* orthorhombic Al4 Pd1 Ru3 [Pmmm, No. 47]: DFT (r2SCAN) density of states within about 0.2 eV of the Fermi level 0.464 states/eV per atom
* cubic Ba2 Ca1 Sr1 [F-43m, No. 216]: WC density of states within about 0.2 eV of the Fermi level 1.589 states/eV per atom
* tetragonal Ca2 Na1 O1 Sb1 [P4/mmm, No. 123]: DFT-PBEsol mean electron effective mass 0.14 m_e
* trigonal Al1 N6 Sc4 Y1 [P-3m1, No. 164]: PET-OMAD-S (machine-learned potential) shear modulus (Hill average) 138.8 GPa, Young's modulus (Hill average) 337.1 GPa, elastic constant C11 387.9 GPa, elastic constant C12 112.1 GPa, elastic constant C13 88.53 GPa, elastic constant C33 415.2 GPa
* monoclinic S4 Se2 V1 Zr2 [C2/m, No. 12]: PET-OMat-S (machine-learned potential) (remark: doubtful: it includes the strain energy of another functional's geometry) formation energy -1.20 eV/atom
* tetragonal B7 N1 P6 [I-4m2, No. 119]: DFT-PBEsol lowest optical phonon at the zone centre (negative if imaginary) 107.0 cm⁻¹
* rhombohedral BiAlO3 [R3c]: Hartree-Fock (remark: doubtful) volume 11.6 Å³/atom
* MgTlO6Cl [P312]: hybrid DFT (HSE06) elastic constant C44 16.91 GPa, Poisson's ratio (Hill average) 0.367, longitudinal speed of sound in a polycrystal 5.564 km/s, transverse speed of sound in a polycrystal 2.552 km/s, elastic Debye temperature 388.9 K
* GaAlN2 [I-42d], -0.75% biaxial strain in the (001) plane: DFT-PBEsol lowest optical phonon at the zone centre (negative if imaginary) 211.3 cm⁻¹, mean lattice thermal conductivity at 300 K 96.19 W/(m K), lattice thermal conductivity across the c axis at 300 K 93.85 W/(m K), lattice thermal conductivity along the c axis at 300 K 100.9 W/(m K), mean lattice thermal conductivity at 300 K with a single isotope of each element 101.2 W/(m K)
* tetragonal Mg1 Se1 [P42/mnm, No. 136], -0.8% biaxial strain in the (100) plane: hybrid DFT (HSE06) calculated band gap 3.66 eV; vs measured: unstrained Mg1 Se1 (zincblende, F-43m): band gap = 4.0 eV
* kotulskite (PdTe) [P63/mmc], +1% biaxial strain in the (0001) plane: DFT-PBEsol density of states within about 0.2 eV of the Fermi level 0.518 states/eV per atom, mean Fermi velocity 5.889 10⁵ m/s, energy relative to the unstrained cell 2.334 meV/atom, mean in-plane stress, positive in tension 1.809 GPa
* tetragonal S5 Sn4 [I4/m, No. 87], +2.4% biaxial strain in the (110) plane: DFT (LDA) density of states within about 0.2 eV of the Fermi level 0.448 states/eV per atom, energy relative to the unstrained cell 8.013 meV/atom, mean in-plane stress, positive in tension 2.171 GPa
* Li3SiF7 [Cm]: DFT-PBEsol mean electron effective mass 0.71 m_e
* monoclinic Bi2 Na1 Rb1 S4 [C2, No. 5]: DFT (r2SCAN) lowest optical phonon at the zone centre (negative if imaginary) 39.79 cm⁻¹
* orthorhombic F1 H2 Li3 [Immm, No. 71]: PET-MAD-S 1.6 (machine-learned potential) shear modulus (Hill average) 46.00 GPa, Young's modulus (Hill average) 104.1 GPa, Poisson's ratio (Hill average) 0.131, longitudinal speed of sound in a polycrystal 8.659 km/s, transverse speed of sound in a polycrystal 5.641 km/s, elastic Debye temperature 920.3 K
* tetragonal Cu1 Li1 Na2 O2 [I4/mmm, No. 139]: AM05 shear modulus (Hill average) 29.68 GPa, Young's modulus (Hill average) 74.56 GPa, elastic constant C11 82.48 GPa, elastic constant C12 21.43 GPa, elastic constant C13 13.77 GPa